DFT results

Crystal	Symmetry	Case	Theory	Remark	Result
Zn2OSe	I-42d	-	r2SCAN meta-GGA	-	D_calc 5.71 g/cm^3; ΔE vs. competing phases 102 meV/atom; cohesive energy (E_coh) 3.22 eV per atom
Fe8Ga	I4/mmm	j: 1.0, double counting: fixed, bands: r2scan, kelvin: 600	r2SCAN+DMFT at 600 K with J = 1 eV and a fixed double counting	-	relative change in resistivity for a tenfold reduction in the assumed scattering rate 3 %; DMFT-calculated S²/ρ in the PM phase at 600 K 0.1 μW/(cm K²); paramagnetic DMFT electronic thermal conductivity at 600 K 11.9 W/m-K
(310)-oriented ZnMg2SeS2 surface	Cmc21	-	r2SCAN meta-GGA	-	surface energy 0.53 J/m²
Sn4RhNi	I422	-	r2SCAN meta-GGA	-	majority-minus-minority spin polarisation of the current 0.00 %; smallest unscreened plasma frequency for any polarisation direction 4.08 eV; maximum directional plasma frequency ω_p,max 4.89 eV; ρλ figure of merit 17.6 10⁻¹⁶ Ω m²; ρλ along the best axis 16.0 10⁻¹⁶ Ω m²; ρ_0λ along the worst transport axis 21.8 10⁻¹⁶ Ω m²
zinc-blende CdS	F-43m	-	derived from AMSET without the carriers' screening of phonons (r2SCAN's bands fitted to HSE06's, with spin-orbit coupling), and from the phonons' Boltzmann equation (r2SCAN)	-	maximum n-type thermoelectric figure of merit at 300 K using the computed κ_L 0.0042
Ca2Si3O8	C2/m	-	r2SCAN+rVV10	-	cell volume per atom 10.3 Å³/atom
κ-Mo4Zr9O3	-	-	Boltzmann equation in r2SCAN	without scattering by electrons; metallic, and in good metals electrons carry most of the heat; the lattice part leaves out scattering by electrons, so may be too high	κ_ph anisotropy (most conductive over least conductive direction) at T = 300 K in r2SCAN 1.36; r2SCAN phonon thermal conductivity κ_ph in the direction of poorest heat conduction at 300 K 8.84 W/m-K; average lattice thermal conductivity at 300 K from the Boltzmann transport equation with r2SCAN 9.90 W/m-K
BeP2 (beryllium diphosphide)	I41/amd	(211) surface plane	r2SCAN+rVV10	-	surface energy 1.15 J/m²
HfTiZnN	P63mc	-	r2SCAN meta-GGA	-	principal plasma energy ratio ħω_p,mid/ħω_p,max 1; total solar absorptance of a smooth, flat surface 45 %; luminous transmittance in daylight (200 nm film) 0.00 %; localised surface plasmon Q factor (−ε_1/ε_2) for 555 nm light 0.00; 555 nm reflectivity 49 %; absolute reflectance anisotropy between polarizations at 555 nm 3 points
SrCaFeTaO6	P21	-	r2SCAN meta-GGA	-	modulus of elasticity in shear 88 GPa; tensile modulus 226 GPa
Sc6CN2	C2/m	element: Sc	r2SCAN, harmonic	-	frequency of the lowest-lying optic mode at the Brillouin-zone centre (r²SCAN, imaginary taken as negative) 176 1/cm; r2SCAN frequency of the highest-lying Γ phonon before the LO-TO correction 543 1/cm; lowest cell-doubling phonon frequency (r2SCAN, negative if imaginary) 67 1/cm; most negative vibrational frequency with the r2SCAN meta-GGA (0 if all frequencies are real) 0 1/cm; highest frequency in the r²SCAN phonon dispersion 599 1/cm; centre of gravity of the r²SCAN vibrational density of states 306 1/cm
TiS (titanium(II) sulfide)	P-6m2	(11-20) surface plane	r2SCAN meta-GGA	-	surface energy 1.78 J/m²